amorphous InGaZnO4 quenched at 3 K/ps, In atom (neighbours O at 2.11, 2.14, 2.16, 2.23, 2.24 and 2.42 Å; nearest metal In at 3.13 Å; 4.88 Å from the defect) at an O vacancy (charge +1; the missing O was bonded to 2 In and 1 Ga; nearest metals In at 2.0 Å, Ga at 2.0 Å, In at 2.1 Å, Ga at 3.3 Å and Zn at 3.5 Å); HSE06 on r2SCAN geometries (remark: not checked against measurements; a learned potential made the glass; it may ionize in a larger cell; this method's Ga and In couplings were 30 to 70% too small in two measured radicals; the isotropic part lacks core polarization; this form is never the stable one in HSE06); isotropic hyperfine constant A_iso of ¹¹⁵In: 62.9 MHz; smallest-magnitude principal value of the ¹¹⁵In hyperfine tensor: 62.4 MHz; A_mid(¹¹⁵In) (hyperfine principal value of intermediate magnitude): 62.5 MHz; largest-magnitude principal value of the ¹¹⁵In hyperfine tensor: 63.7 MHz